Computed values

DFT (LDA) predicts that orthorhombic HfO4Si (Cmmm) (ε_biax = +2.4% in the (010) plane) has a m_h* (harmonic average over directions) of 1.616 mₑ.
SevenNet-l3i5 (machine-learned potential) predicts that trigonal Fe3LaO9Sr2 (P-3m1) (+1% biaxial (0001) strain at constant perpendicular cell length) has a ΔE vs. the undeformed cell of 2.026 meV atom⁻¹ and an avg. in-plane stress (+ = tension) of 2.667 GPa.
DFT (r2SCAN) predicts that Ca7Bi3O2 (I4/mmm) (+1.6% biaxial strain in the (001) plane) has an out-of-plane strain ε_⊥ for the (001) orientation of -2.366 %.
DD-r²SCANH predicts that cubic Xe (Im-3m) has an extinction coefficient at 589 nm of 0.000.
BEEF-vdW gives trigonal Ba3Fe2O9Sc (P-3m1) an electronic density of states near the Fermi level (within about 0.4 eV) of 0.279 states/eV per atom, a degree of spin polarisation around E_F of 3.46 % and a maximum local spin moment of 2.719 μB.
hybrid DFT (HSE06) gives cubic Au2Si (Fm-3m) an E_form of 0.09 eV per atom.
DFT (LDA) gives cubic F6MgMn (Fm-3m) (90° spin-spiral state) a calculated bandgap of 1.98 eV.
DFT (r2SCAN) predicts that Pt2NiSi3 (R3m) has an electronic density of states near the Fermi level (within about 0.2 eV) of 0.368 states/eV per atom.
SevenNet-0 (machine-learned potential) predicts that tetragonal Hf2N5Ru3 (I4/mmm) has a volume of 10.7 Å³/atom.
DFT (r2SCAN) gives orthorhombic NbO7ScY2 (Cmcm) a density ρ of 5.120 g/cm³, a mean NN distance of 2.083 Å, a length of lattice vector a of 10.49 Å, a length of lattice vector b of 7.250 Å, a c-axis length of 7.295 Å and a mean distance d_avg of the 7 nearest atoms from the Y site of 2.325 Å.
DFT (r2SCAN) gives cubic BCo6Hf2 (Fm-3m) an E_form of -0.34 eV per atom.
SevenNet-0 (machine-learned potential) gives Cu3Pd3In2SnSb (Pm) (+1% biaxial strain in the (001) plane) a volume of 18.5 Å³/atom.
DFT (LDA) gives trigonal Se8TaTi3 (P-3m1) (at the lattice parameters of Hf3TaSe8) a calculated bandgap of 0.00 eV.
DFT-PBEsol gives tetragonal C2Ca (I4/mmm) (ε_biax = +1.5% in the (001) plane) a m_e* of 0.44 mₑ.
DFT-PBEsol gives orthorhombic As2Hg (Pna2_1) (remark: without LO-TO splitting) a top zone-centre optical mode of 258 1/cm.
hybrid DFT (HSE06) predicts that RbCrTe2O8 (P-3) (remark: doubtful) has a m_h* (harmonic average over directions) of 6.178 mₑ.
hybrid DFT (HSE06) predicts that trigonal BiCuInNi3 (P3m1) has an electronic density of states near the Fermi level (within about 0.2 eV) of 0.296 states/eV per atom.
DFT-PBEsol predicts that monoclinic CoPd6 (C2/m) has an electronic density of states near the Fermi level (within about 0.2 eV) of 1.361 states/eV per atom, a degree of spin polarisation around E_F of -50.83 % and a maximum local spin moment of 2.189 μB.
r²SCAN+D3(BJ) predicts that OsP6O12 (R-3) has a volume of 14.1 Å³/atom.
PET-OMAD-S (machine-learned potential) gives tetragonal Al5As4Bi (I-4) (remark: without LO-TO splitting) a top zone-centre optical mode of 339 1/cm.
BLYP predicts that tetragonal Ca2HfO4 (I4/mmm) has an E_form of -3.40 eV per atom.
mBEEF gives tetragonal Na3NiO2 (P4_2/mnm) (↑↓↑↓ spin stacking of (001) planes) a maximum local spin moment of 0.852 μB.
HSE06+D3(BJ) gives C2N4O4Te3 (C2/c) a calculated direct band gap of 1.171 eV.
SCAN+rVV10 gives orthorhombic Mo2PtRh (Cmmm) a calculated bandgap of 0.00 eV.
DFT (r2SCAN) predicts that Fe3CoPtNi7 (Pmmm) has a magnetic moment per atom of 1.36 μ_B/atom.
rev-vdW-DF2 predicts that trigonal NbRe2S3Se3 (P3m1) has an E_form of -0.51 eV per atom.
HSE06+D3 predicts that rhombohedral Se (R-3) has a m_h* (harmonic average over directions) of 1.242 mₑ. In the lab, Se (trigonal, P3121) shows a hole mass of 1.4 m_e (density-of-states).
DFT-PBEsol predicts that Ni3Co (P63/mmc) (-2.4% biaxial strain in the (0001) plane) has a magnetic moment per atom of 0.89 μ_B/atom. Experiment gives unstrained Co0.25Ni0.75 (alloy, fcc, Fm-3m) a saturation moment per atom of 0.876 μB (298 K).
MACE-MPA-0 (machine-learned potential) predicts that tetragonal Fe2MgMnN (P4/mmm) has a lowest q = 0 optical phonon frequency ν_opt (minus sign if imaginary) of 110.7 1/cm.
MN12-L predicts that tetragonal IrTa2 (I4/mmm) has an electronic density of states near the Fermi level (within about 0.2 eV) of 0.940 states/eV per atom and an average Fermi velocity of 3.737 10⁵ m/s.
DFT (r2SCAN) gives monoclinic ordered BaZn0.5Hg0.5O2 (P2/m) a m_e* of 0.64 mₑ.
r²SCAN+rVV10 predicts that LaAu6Si2 (P4/mmm) (-1.6% biaxial strain in the (001) plane) (remark: doubtful) has a ΔE vs. the undeformed cell of 0.642 meV atom⁻¹.